NaTlBa2Br6 (R3)
functional: r2SCAN+rVV10
electron effective mass: 1.40 m_e

SrCu6P2 (P4/mmm)
functional: r2SCAN
field gradient Vzz (Sr): -1.20 ×10²¹ V/m²
field gradient's asymmetry (Sr): 0.00
quadrupole coupling size (Sr): 8.87 MHz
highest NQR line (Sr): 1.48 MHz
field gradient Vzz (P): 4.85 ×10²¹ V/m²
field gradient's asymmetry (P): 0.00

CsKMoBr6 (P312)
functional: r2SCAN+U+rVV10
electrons per atom (filled shells, Br 4p): 5.5
band centre from the valence band top (filled shells, Br 4p): -1.30 eV

C15b Laves phase MgCu4Sn
functional: r2SCAN
absorption of a small sphere in water (400 to 700 nm): 12 μm²/μm³
absorption of a small sphere in water (700 to 1350 nm): 1.7 μm²/μm³

Ca5In (P4/mmm)
functional: r2SCAN
unscreened plasma energy of free electrons: 3.52 eV
least unscreened plasma energy over polarisations: 3.35 eV
lowest plasmon: 9.24 eV
plasmonic quality −ε1/ε2 at 633 nm: 1.9
sunlight absorbed by an opaque piece: 27 %
daylight through a 10 nm film: 62 %

AmBS3 (Pna21)
functional: r2SCAN
nearest neighbours (B–S): 1.80 Å
nearest neighbours (Am–S): 2.87 Å

NiPt2 (I4/mmm)
functional: r2SCAN
nearest neighbours (Ni–Pt): 2.60 Å

K2ZnSi4O10 (P212121)
functional: r2SCAN
formation energy: -2.75 eV/atom

Y3InSe6 (Cmc21)
functional: r2SCAN+rVV10
shear modulus: 27.7 GPa
Young's modulus: 71.7 GPa
Poisson ratio: 0.30
density: 5.35 g/cm³
hydrostatic bulk modulus: 58.0 GPa
universal anisotropy index: 0.53

MgV2O4 (P1)
functional: r2SCAN+U
formation energy: -2.64 eV/atom

Rb3Pm2AcTe6 (C2/m)
functional: r2SCAN+rVV10
formation energy: -1.70 eV/atom

SrAgIrF6 (P-31c), Mössbauer hyperfine parameters of 193Ir
functional: r2SCAN
isomer shift against Ir metal (Ir): -2.70 mm/s